Cu3CS [Amm2]; PET-OMat-S (machine-learned potential) (remark: without LO-TO splitting); highest phonon wavenumber at q = 0 (without LO–TO splitting): 572 1/cm